Calculated properties

compound; symmetry; case; method; remark; result
ordered Al0.75In0.25N; Pm-3m; C incorporated on the N sublattice (next to 6 Al), 12.5% C doping; r2SCAN+D3(BJ); doubtful: the moment doesn't fit the electron count, so bands are partly filled on this k-mesh; "total spin moment per cell 0.763 μ_B; maximum site-projected spin moment 0.146 μ_B"
ordered Sc0.4In0.2Al0.4N; R3m; neutral vacancy on the In sublattice, simulation box of 40 atoms; PBEsol; doubtful; total spin moment per cell 1.067 μ_B